antifluorite Cu2Se (Fm-3m): calculated and measured properties

Band gap. Calculations give 0.00 eV with optB86b-vdW, 0.00 eV with PBE+D4, 0.00 eV with DFT-HSE06 and 0.00 eV with PBEsol+D3(BJ). In the lab it is 1.4 eV (cubic, indirect), 1.2 eV (fluorite, 300 K, direct, uncertain) and 1.25 eV (α).

Density. Calculations give 6.837 g/cm³ with DFT-PBE and 6.91 g/cm³ with DFT-HSE06. In the lab it is 6.835 g/cm³ (berzelianite, X-ray), 6.84 g/cm³ (cubic C1), 6.75 g/cm³ (β, CaF2 type) and 6.71 g/cm³ (berzelianite, cubic, specific gravity of mineral).

Formation energy. Calculations give -0.204 eV/atom with DFT-HSE06, 0.012 eV/atom with DFT-PBE and 0.15 eV/atom with AM05. Experiment gives -55 kJ/mol, or -0.19 eV/atom (formation enthalpy, α cubic).